{"compound": "a-InGaZnO4 (cooling rate 270 K/ps)", "system": "O atom (neighbours Zn at 1.98 Å (which has 4 O), Zn at 1.99 Å (5 O), In at 2.04 Å (4 O), Zn at 2.18 Å (4 O); 3.21 Å from the defect) at an O vacancy (charge +2; the missing O was bonded to 2 In and 1 Ga; nearest metals Ga at 1.9 Å, In at 2.4 Å, In at 2.6 Å, Ga at 3.5 Å and Ga at 3.5 Å)", "method": "r2SCAN ΔSCF", "remark": "not checked against measurements; a learned potential made the glass; without the cell's charged background, about 0.2 eV higher per unit of positive charge", "XPS chemical shift ΔE_b of the O 1s level relative to its mean in the defect-free film [eV]": 0.11}